{"formula": "As2 Ge1 O7", "sg": "No. 176", "case": "on the lattice of SiAs2O7", "xc": "DD-r2SCANH", "calculated band gap [eV]": 7.1}
{"formula": "cubic barium disilicide", "case": "+1.2% biaxial strain in the (001) plane", "xc": "GW (G0W0 from r2SCAN)", "remark": "doubtful", "calculated band gap [eV]": 0.3, "expt.": "unstrained BaSi2 (Pnma): band gap = 1.3 eV"}
{"formula": "ST12 germanium", "case": "+0.5% biaxial strain in the (001) plane", "xc": "hybrid DFT (HSE06)", "calculated band gap [eV]": 1.0}
{"formula": "Cu1 Sc1 Te2", "sg": "No. 115", "xc": "rev-vdW-DF2", "calculated band gap [eV]": 1.2}
{"formula": "NbSn2PtTe7Se", "sg": "Pm", "case": "-2.25% uniaxial strain along [001], other dimensions held", "xc": "hybrid DFT (HSE06)", "calculated band gap [eV]": 0.0}
{"formula": "Ba1 La2 Mn1 S5", "sg": "No. 140", "case": "spins alternating (101) planes", "xc": "vdW-DF-C09", "calculated band gap [eV]": 1.0}
{"formula": "C6H16I2N2Pd", "sg": "C2/c", "case": "at 4 GPa", "xc": "PBEsol+DMFT", "calculated band gap [eV]": 1.9}
{"formula": "Pd2CuGa", "sg": "P4/mmm", "xc": "hybrid DFT (HSE06)", "calculated band gap [eV]": 0.0}
{"formula": "Mg1 O16 W4 Zn3", "sg": "No. 5", "xc": "DFT (r2SCAN)", "calculated band gap [eV]": 3.4}
{"formula": "Hf4 O4 S3 Te1", "sg": "No. 107", "xc": "r2SCAN+D3(BJ)", "calculated band gap [eV]": 1.7}
{"formula": "Bi1 Co1 S3", "sg": "No. 12", "xc": "DFT-LDA", "remark": "doubtful: the gap is so narrow that the bands may be crossed or inverted", "calculated band gap [eV]": 0.1}
{"formula": "C4 Ge1 Sn1 Ti4", "sg": "No. 82", "xc": "hybrid DFT (HSE06)", "calculated band gap [eV]": 1.0}